First-principles data

PBEsol run on Ta diffusion along the Σ13 (31-40)[0001] symmetric tilt grain boundary in hcp Ru (remark: the same calculation in r2SCAN missed its lab check) finished: ΔE_seg (reference: most stable solute site in bulk Ru, negative = segregation favored) = -1.00 eV